{"formula": "h-boron nitride", "sg": "P63/mmc", "case": "missing boron atom (V_B), at the measured lattice, charge 0, spin 1/2, about C2v symmetry, nucleus: B with 3 N at 1.41 to 1.46 Å, 2.96 Å from the atom with the most spin, mean of 2 alike", "xc": "PBEsol on HSE06 geometries", "remark": "may be spin-contaminated", "isotropic hyperfine parameter a for ¹¹B [MHz]": 4.39, "axial part b of the boron-11 hyperfine tensor (where A∥ = a + 2b) [MHz]": -3.97, "¹¹B quadrupolar coupling constant CQ [MHz]": 3.16, "spin-up minus spin-down electron count in the atom's Voronoi cell [electrons]": -0.006}